Simulation summary

RPBE predicts that a neutral Bi-on-Se antisite (next to 3 Bi) in a sheet of BiSbSe3 (under +1.5% of biaxial strain in its plane, 35-atom cell, from the pure elements) (remark: doubtful: it includes the strain energy of another functional's geometry) has a defect formation enthalpy ΔH_f of 1.6 eV.